Computed values

Ag2Al2TeSe3 (C2) by r2SCAN+rVV10 and r2SCAN → Fröhlich coupling constant α for electrons 0.336, electron polaron stabilization energy 11 meV, electron polaron mass 0.17 m0, Fröhlich α (holes) 0.647, hole-polaron binding energy Eb 20 meV, average LO phonon energy 31 meV